{"compound": "bare Co(0001) surface", "system": "ordered monolayer of the carboxylic acid C13H26O2 (R-COOH → RCOO* + ½ H2, R = dodecyl), 3.81 molecules per nm², 1 per cell", "method": "r2SCAN+rVV10 on rev-vdW-DF2 geometries", "remark": "not checked against measurements; uncertain by about 0.2 μB", "ΔM_spin of the FM slab upon adsorption [μB per molecule]": 0.4}